DFT results

[DFT-r2SCAN] Be3V2O8 in P-4: volume = 10.2 Å³/atom
[AMSET without the carriers' screening of phonons (r2SCAN's bands fitted to HSE06's, with spin-orbit coupling)] Ag2HgSiTe4 in Pmn21: mobility of holes at 600 K by AMSET = 25 cm²/(V s), peak power factor with holes at 600 K by AMSET = 6.4 μW/(cm K²), Seebeck coefficient with 10¹⁹ holes per cm³ at 600 K by AMSET = 299 μV/K, peak figure of merit with holes at 600 K for an assumed lattice = 0.26, mobility of holes at 600 K by AMSET along the second-best axis = 15 cm²/(V s), rate at which polar phonons scatter holes in the pure crystal at 600 K = 136.3 per ps
[DFT-r2SCAN] triclinic La2W2O9, (120) face: surface energy = 0.68 J/m2
[r2SCAN+rVV10] ScSiSe3 in R-3: net moment = 0.00 μB/atom